Relaxed structures from a DFT study of the aqueous cleavage of the Sn-O bond of Sn(CH3)2(OH)-OSn(OH)2CH3 (a cluster model of a tin-oxo resist) by HF with H3O⁺; 3 further explicit waters, its parts already together

They can include metastable forms and fragments. Learned potentials proposed many of the starting structures.

The reactants' complex (3 C, 1 F, 22 H, 8 O and 2 Sn atoms, charge +1, singlet), relaxed in B3LYP-D4 in a continuum of water:
36
pbc="F F F"
C 1.149 -3.292 1.966
Sn 1.249 -1.552 0.752
O 2.736 -0.221 0.543
O 1.38 -2.273 -1.183
O -0.436 -0.508 0.169
Sn -0.837 0.582 -1.578
C 0.958 0.988 -2.634
C -2.942 0.762 -1.73
O -0.576 2.412 -0.336
F -1.623 0.141 2.273
O 1.897 2.372 0.613
O -0.827 -1.614 -2.376
O -2.27 2.566 1.691
O 0.854 -0.241 2.665
H 1.448 -4.15 1.349
H 1.827 -3.154 2.818
H 0.11 -3.39 2.305
H 3.198 -0.365 -0.3
H 1.63 -3.21 -1.192
H 0.908 0.509 -3.62
H 1.783 0.569 -2.044
H 1.067 2.076 -2.73
H -3.28 0.231 -2.63
H -3.376 0.309 -0.829
H -3.198 1.829 -1.786
H 0.341 2.441 0.074
H -2.106 1.624 1.982
H 1.969 2.655 1.537
H -1.011 -0.23 0.967
H 2.209 1.43 0.607
H -0.774 -1.672 -3.344
H 0.037 -2.003 -2.014
H -3.197 2.595 1.41
H -1.238 2.522 0.412
H 1.074 -0.699 3.492
H -0.132 -0.04 2.7

The products' complex (3 C, 1 F, 22 H, 8 O and 2 Sn atoms, charge +1, singlet), relaxed in B3LYP-D4 in a continuum of water:
36
pbc="F F F"
C -1.746 -0.275 -3.582
Sn -0.626 -0.014 -1.802
O -0.87 1.564 -0.587
O 0.961 1.267 -2.79
O -1.955 -1.169 -0.433
Sn -0.393 -0.032 3.016
C 1.37 0.525 1.974
C -1.128 0.275 4.986
O -1.911 0.357 1.701
F -0.404 -2.054 2.831
O 1.291 3.129 -0.871
O 0.824 -1.267 -1.203
O 2.979 -0.531 -2.964
O -0.36 -3.172 0.341
H -2.482 -1.07 -3.411
H -1.045 -0.547 -4.382
H -2.24 0.68 -3.807
H -1.276 1.301 0.27
H 1.774 0.728 -2.975
H 2.242 0.185 2.548
H 1.334 0.043 0.988
H 1.378 1.618 1.868
H -1.26 1.354 5.145
H -2.089 -0.25 5.071
H -0.398 -0.132 5.7
H -2.761 0.548 2.131
H 3.137 -1.006 -3.796
H 1.248 2.002 -2.178
H 1.99 2.906 -0.237
H -2.053 -0.658 0.428
H 0.485 2.648 -0.549
H 1.642 -1.163 -1.73
H -1.514 -2.028 -0.165
H 3.859 -0.284 -2.638
H 0.289 -2.628 -0.164
H -0.292 -2.85 1.266

An intermediate (3 C, 1 F, 22 H, 8 O and 2 Sn atoms, charge +1, singlet), relaxed in B3LYP-D4 in a continuum of water:
36
pbc="F F F"
C -2.655 1.716 -0.541
Sn -0.571 1.468 -0.857
O 0.588 2.056 -2.393
O -1.072 -0.216 -2.356
O 0.449 -0.036 0.122
Sn 0.342 -0.624 2.135
C 2.119 -1.66 2.653
C -1.374 0.3 2.976
O 1.412 1.461 2.41
F -0.657 -2.331 1.429
O -1.177 -2.595 -1.129
O 0.333 2.79 0.46
O 1.542 -1.859 -1.422
O 1.392 -0.193 -3.636
H -3.04 0.755 -0.177
H -2.795 2.508 0.205
H -3.117 1.982 -1.5
H 1.172 2.777 -2.105
H -1.209 -1.094 -1.902
H 1.844 -2.564 3.213
H 2.627 -1.931 1.717
H 2.755 -1.004 3.261
H -2.18 -0.442 3.048
H -1.664 1.122 2.308
H -1.114 0.692 3.968
H 1.038 2.067 1.686
H 0.886 -0.725 -0.478
H -0.329 -0.366 -2.984
H -1.857 -3.265 -1.292
H 0.726 -2.389 -1.517
H -0.274 3.493 0.741
H 2.371 1.428 2.264
H -1.063 -2.536 -0.146
H 1.624 -1.378 -2.275
H 1.624 -0.145 -4.575
H 1.302 0.737 -3.31

An intermediate (3 C, 1 F, 22 H, 8 O and 2 Sn atoms, charge +1, singlet), relaxed in B3LYP-D4 in a continuum of water:
36
pbc="F F F"
C 2.536 -1.872 2.038
Sn 0.759 -1.575 0.923
O -0.899 -2.694 0.981
O -0.267 -0.387 2.469
O 0.585 -0.116 -0.405
Sn -0.617 0.025 -2.026
C -2.567 -0.784 -1.766
C 0.269 1.389 -3.396
O -1.385 1.99 -0.702
F 0.243 -1.744 -2.793
O -2.487 0.69 1.508
O 1.393 -2.942 -0.829
O 1.252 1.698 3.082
O 1.068 2.329 0.439
H 2.3 -2.549 2.87
H 2.857 -0.892 2.414
H 3.293 -2.311 1.376
H -0.863 -3.404 0.322
H 0.29 0.387 2.785
H -2.602 -1.268 -0.782
H -2.75 -1.52 -2.561
H -3.303 0.03 -1.818
H -0.498 2.093 -3.745
H 0.686 0.827 -4.243
H 1.065 1.93 -2.865
H -1.856 2.681 -1.194
H 1.01 -2.559 -1.672
H -1.127 0.016 2.138
H -2.881 1.335 2.115
H 0.82 2.364 3.638
H 2.355 -2.988 -0.958
H -0.572 2.409 -0.325
H -2.189 1.215 0.73
H 1.248 2.074 2.166
H 1.8 2.747 -0.039
H 1.034 1.377 0.125

The products' complex (3 C, 1 F, 22 H, 8 O and 2 Sn atoms, charge +1, singlet), relaxed in B3LYP-D4 in a continuum of water:
36
pbc="F F F"
C 3.446 -1.533 3.04
Sn 1.892 -1.71 1.603
O 2.063 -1.37 -0.382
O 0.038 -2.608 -1.662
O -0.077 -1.396 2.028
Sn -1.238 1.21 -0.915
C -1.637 2.09 0.971
C -1.318 0.714 -2.973
O -3.726 1.013 -1.035
F 0.853 1.141 -0.72
O -0.893 3.519 -1.685
O 1.763 -3.736 1.383
O -1.347 -0.868 -0.2
O 1.75 0.717 1.719
H 3.749 -2.545 3.339
H 3.057 -0.969 3.898
H 4.283 -0.996 2.575
H 1.76 -0.469 -0.615
H 0.874 -2.231 -1.274
H -2.023 1.306 1.637
H -2.381 2.886 0.841
H -0.697 2.499 1.362
H -1.914 1.471 -3.499
H -1.781 -0.276 -3.068
H -0.289 0.697 -3.357
H -4.104 1.029 -1.93
H -0.9 -1.038 0.692
H 0.08 -2.41 -2.61
H -0.926 -1.53 -0.824
H -0.364 3.608 -2.495
H 2.621 1.13 1.834
H -0.472 4.109 -1.038
H -0.478 -2.214 2.365
H -4.215 1.691 -0.54
H 1.145 -3.984 0.679
H 1.406 1.057 0.857

The products' complex (3 C, 1 F, 22 H, 8 O and 2 Sn atoms, charge +1, singlet), relaxed in B3LYP-D4 in a continuum of water:
36
pbc="F F F"
C -1.435 -3.652 -1.876
Sn -0.999 -1.721 -1.103
O 0.589 -0.643 -1.759
O 2.848 -1.141 -0.173
O -1.642 -1.069 0.697
Sn 0.86 1.781 1.322
C 0.938 0.083 2.602
C 0.829 3.879 1.631
O 0.693 -2.757 0.304
F 2.812 1.426 0.66
O 0.514 1.705 -0.793
O -2.325 -0.397 -1.947
O -1.458 1.504 1.306
O -2.043 2.16 -1.308
H -2.254 -3.55 -2.601
H -0.527 -4.037 -2.358
H -1.732 -4.293 -1.036
H 1.451 -0.954 -1.406
H -1.198 -1.549 1.414
H 0.049 0.085 3.246
H 0.968 -0.823 1.988
H 1.856 0.169 3.199
H 1.863 4.239 1.714
H 0.273 4.094 2.553
H 0.33 4.341 0.767
H 3.741 -1.443 -0.398
H 0.575 0.762 -1.207
H -1.882 1.961 0.547
H 2.94 -0.214 0.156
H -2.22 1.224 -1.625
H -2.444 -0.554 -2.896
H -2.42 2.763 -1.966
H -1.598 0.528 1.103
H 0.899 -3.669 0.041
H 1.549 -2.263 0.259
H -0.397 2.025 -1.057
